Computed values

## PtGa (P4/mmm), (101) surface, slab: large
RPBE results
remark: relaxed again into space group Pm-3m
E_ad of S using RPBE: -0.728 eV

## HfCuAl(110) slab (Amm2, No. 38), slab: large
RPBE results
E_ad of S using RPBE: -2.92 eV

## Co21B6Sb2(100) slab (Fm-3m, No. 225), slab: large
RPBE results
E_ad of S using RPBE: -2.726 eV

## Pd3Se2 (R32), (01-12) surface, slab: large
RPBE results
E_ad of S using RPBE: 0.14 eV